We ran r²SCAN on Ru2ScSn (space group Fm-3m) and found that its Re εr at 633 nm wavelength is 11 and its Im(ε) at 633 nm is 19.

We ran r2SCAN+U on F8In2Mn (space group C2/m) and found that its elastic tensor component C44 is 21.6 GPa, its elastic tensor component C55 is 52.5 GPa, its elastic tensor component C66 is 28.2 GPa, its elastic tensor component C15 is -38.9 GPa, its elastic tensor component C25 is 11.7 GPa and its elastic tensor component C35 is -2.9 GPa.